r²SCAN+rVV10 run on (101) surface of α-cristobalite SiO2 with a single-silanol density of 4.9 nm⁻², C atom (bonded to 3 H and C; 1.4 Å above the adsorbate-free surface's top heavy atom) of intact adsorbed AlEt2Cl, adsorption density 0.61 nm⁻² finished: bond length C-H = 1.09 Å, bond length C-C = 1.54 Å